Simulation summary

PBE predicts that Zr₆FeTe₂ in P-62m, hexagonal has a density of states within about 0.2 eV of the Fermi level of 0.821 states/eV per atom.
PET-OMAD-S+D3(BJ) (machine-learned potential) predicts that Si2O3H2 in R-3 (-1.2% uniaxial strain along [0001]) has an energy relative to the unstrained cell of 0.089 meV/atom and a uniaxial stress, positive in tension of -0.230 GPa.
LAK gives WTaCo₆ in P-6m2, hexagonal (under 20 GPa) a density of states within about 0.2 eV of the Fermi level of 0.805 states/eV per atom.
PBEsol gives Pb₂SnTiO₆ in P4mm, tetragonal a formation energy of -1.9 eV per atom.